Compound & Space group & Case & Theory & Remark & E$_{seg}$ at the most favorable fault site, negative for attraction to the fault [eV] & E$_{seg}$ at the most stable site near the fault, negative for binding [eV] \\
\hline
Ru & Fm-3m & interstitial C at the intrinsic stacking fault on (111) & PBEsol on rescaled r²SCAN geometries (VASP) & not checked against measurements & 0.999 & 0.094 \\